Calculated properties

Task: estimate the PBEsol result for the TlHF₂(100) surface (space group I4/mcm, #140) (film thickness 5.9 Å).
Answer: computed E_gap 3.68 eV

Task: estimate the LDA result for the (11-20) surface of Ca2Cu3 (space group P-3m1) (8.2 Å film).
Answer: computed E_gap 0.00 eV